DFT results

Crystal & Symmetry & Functional & Result & measured \\
\hline
BaInGeH & P3m1, trigonal & perturbation theory (r2SCAN) & electronic permittivity, as AMSET was given it 15.2 & - \\
Sc2TaOs3 & Cmmm, orthorhombic & r2SCAN & shear modulus 114 GPa; Young's modulus 291 GPa & - \\
high-temperature V3O5 & - & r2SCAN & bulk modulus 222 GPa & V3O5 (P2/c): bulk modulus 269 GPa (single crystal, isothermal, linear PV fit, diamond anvil cell XRD) \\
2H delafossite CuAlO2 & - & HSE06, without spin-orbit coupling & calculated band gap in the photodiode 3.48 eV & - \\